r2SCAN meta-GGA gives Tl2TiF6 (P-3m1) a density ρ of 6.53 g/cm^3, a formation energy with respect to competing phases of -41 meV/atom and a cohesive energy of 4.57 eV/atom. NEVPT2 gives wolframite-type ScNbO4 (P2/c) a ⁴A2→⁴T2 transition energy of Cr³⁺ of 1.78 eV and an energy of the ⁴T1(F) ligand-field band of trivalent chromium of 2.79 eV.